Calculations on a Ga$_{\mathrm{In}}$ center in cubic intermetallic ZrRhNiIn in F$\bar{4}$3m (1 out of 8) with r2SCAN yield a D(E) averaged from about 0.4 eV below to about 0.4 eV above E$_F$ of 0.748 states/eV per atom.